Calculations on HfZrS2TeSe [P3m1] (periodic 2/2 multilayer) with PBE+D3(BJ) (remark: doubtful: the cells may differ in a second way, such as a distortion that only some of them made, so their differences needn't come from the stated change) yield an average distance d_avg from Hf to the 3 nearest atoms of 2.534 Å and an average distance d_avg from Zr to the 3 nearest atoms of 2.547 Å.